DFT results

Calculations on Ag$_{2}$HgGeSe$_{2}$Te$_{2}$ (P1) (P1 configuration, 67% heteroatomic pairs) with DFT-PBEsol yield a ΔE relative to the C2 configuration of -1.345 meV atom⁻¹. Calculations on Ag$_{2}$Ga$_{2}$SSe$_{3}$ (P1) (P1 configuration, 67% heteroatomic pairs) with DFT-PBEsol yield a ΔE relative to the C2 configuration of 0.002 meV atom⁻¹. With PBE0, we obtain for Cu$_{2}$CdSnS$_{2}$Se$_{2}$ (P1) (P1 configuration, 67% heteroatomic pairs) (remark: doubtful: it includes the strain energy of another functional's geometry) a ΔE relative to the C2 configuration of 9.785 meV atom⁻¹. Calculations on SrAg$_{2}$GeS$_{2}$Se$_{2}$ (P1) (P1 configuration, 56% heteroatomic pairs) with hybrid DFT (HSE06) yield a ΔE relative to the C2 configuration of 0.007 meV atom⁻¹. With PBEsol+D3(BJ), we obtain for Be2Si2P3As (Pm) (P1 order with 50% unlike pairs) (remark: doubtful: it includes the strain energy of another functional's geometry) a ΔE relative to the C2 configuration of 70.11 meV atom⁻¹. Calculations on Cd$_{3}$ZnTe$_{2}$Se$_{2}$ (Cm) (P1 configuration, 50% heteroatomic pairs) with vdW-DF (remark: doubtful: it includes the strain energy of another functional's geometry) yield a ΔE relative to the C2 configuration of 1.701 meV atom⁻¹. With TPSS, we obtain for YScN$_{2}$ (C2/m) (remark: doubtful: it includes the strain energy of another functional's geometry) a ΔE relative to the C2 configuration of -0.272 meV atom⁻¹. With DFT-PBEsol, we obtain for Hf$_{4}$TeSe$_{3}$ (Cc) (Cc configuration, 50% heteroatomic pairs) a ΔE relative to the C2 configuration of -4.182 meV atom⁻¹. Calculations on CuP$_{2}$MoSe$_{6}$ (C2/c) with PET-OMat-S (machine-learned potential) (remark: doubtful: it includes the strain energy of another functional's geometry) yield a ΔE relative to the C2 configuration of 0.539 meV atom⁻¹. With PET-OMAD-S+D3(BJ) (machine-learned potential), we obtain for Y$_{3}$LuS$_{4}$Te$_{2}$ (P1) (atomic ordering with Cm symmetry) a ΔE relative to the C2 configuration of 2.077 meV atom⁻¹. Calculations on Cu2Ga2SeTe3 (Cm) with r²SCANh (remark: doubtful: it includes the strain energy of another functional's geometry) yield a ΔE relative to the C2 configuration of 32.60 meV atom⁻¹. Calculations on Ag$_{2}$Al$_{2}$STe$_{3}$ (P1) (P1 configuration, 50% heteroatomic pairs) with DFT (r2SCAN) yield a ΔE relative to the C2 configuration of 0.000 meV atom⁻¹. With DFT-PBEsol, we obtain for Cu2ZnSnSe2Te2 (P1) (P1 order with 67% unlike pairs) a ΔE relative to the C2 configuration of -3.069 meV atom⁻¹. With DFT-PBEsol, we obtain for Cd$_{2}$Si$_{2}$PAs$_{3}$ (C2) (P1 configuration, 67% heteroatomic pairs) a ΔE relative to the C2 configuration of -0.006 meV atom⁻¹. With DFT (r2SCAN), we obtain for MgCd2Te3 (C222) (C222 order with 27% unlike pairs) a ΔE relative to the C2 configuration of -0.006 meV atom⁻¹. Calculations on CoAlCl$_{6}$ (C2/m) with hybrid DFT (HSE06) (remark: doubtful: it includes the strain energy of another functional's geometry) yield a ΔE relative to the C2 configuration of -0.183 meV atom⁻¹. With PET-MAD-S 1.6 (machine-learned potential), we obtain for Zn$_{2}$Si$_{2}$PSb$_{2}$As (P1) (P1 configuration, 67% heteroatomic pairs) a ΔE relative to the C2 configuration of -21.26 meV atom⁻¹. Calculations on SrAu$_{2}$GeS$_{2}$Se$_{2}$ (P1) with HSE12s (remark: doubtful: it includes the strain energy of another functional's geometry) yield a ΔE relative to the C2 configuration of -14.53 meV atom⁻¹. With DFT (r2SCAN), we obtain for Mg$_{2}$Ge$_{2}$P$_{3}$As (C2) (P1 configuration, 67% heteroatomic pairs) a ΔE relative to the C2 configuration of 0.000 meV atom⁻¹. Calculations on SrYLuF8 (C2/c) with DFT-PBEsol yield a ΔE relative to the C2 configuration of -0.273 meV atom⁻¹. With DFT (LDA), we obtain for Y$_{3}$Sc$_{3}$C$_{2}$ (C2/m) (C2/m configuration, 50% heteroatomic pairs) (remark: doubtful: it includes the strain energy of another functional's geometry) a ΔE relative to the C2 configuration of 2.075 meV atom⁻¹. With r²SCAN-L, we obtain for AgCuAuI$_{2}$Br$_{2}$ (Ama2) (remark: doubtful: it includes the strain energy of another functional's geometry) a ΔE relative to the C2 configuration of 14.14 meV atom⁻¹. Calculations on Li$_{2}$InGaSe$_{2}$Te$_{2}$ (P1) with DFT (r2SCAN) yield a ΔE relative to the C2 configuration of 42.65 meV atom⁻¹. With PBE0-1/3, we obtain for MgCdZnSe$_{2}$S (P2$_{1}$) (remark: doubtful: it includes the strain energy of another functional's geometry) a ΔE relative to the C2 configuration of -1.679 meV atom⁻¹. With mBEEF, we obtain for HfZrTaNbSn$_{2}$ (Ama2) (remark: doubtful: it includes the strain energy of another functional's geometry) a ΔE relative to the C2 configuration of 0.622 meV atom⁻¹. Calculations on Cu$_{4}$Ag$_{2}$Al$_{9}$ (C2/m) with DFT (LDA) (remark: doubtful: it includes the strain energy of another functional's geometry) yield a ΔE relative to the C2 configuration of 3.371 meV atom⁻¹. Calculations on As2SO2 (P1) (P1 order with 67% unlike pairs) with SCAN (remark: doubtful: it includes the strain energy of another functional's geometry) yield a ΔE relative to the C2 configuration of -12.40 meV atom⁻¹. With DFT-PBEsol, we obtain for SrMoWS$_{6}$ (C2/m) a ΔE relative to the C2 configuration of 1.760 meV atom⁻¹.